In$_5$Ga$_2$Sb$_7$ (space group R3m, no. 160) / PBEsol / elastic constant C44 19.40 GPa / Poisson's ratio (Hill average) 0.293 / Vickers hardness (empirical estimate) 3.214 GPa / longitudinal speed of sound in a polycrystal 3.589 km/s / transverse speed of sound in a polycrystal 1.942 km/s / elastic Debye temperature 201.4 K
Cs$_2$MgGeS$_4$ (space group I-42m, no. 121) / PET-MAD-S 1.6 (machine-learned potential) / elastic constant C44 8.77 GPa / Poisson's ratio (Hill average) 0.279 / longitudinal speed of sound in a polycrystal 3.545 km/s / transverse speed of sound in a polycrystal 1.962 km/s / elastic Debye temperature 211.7 K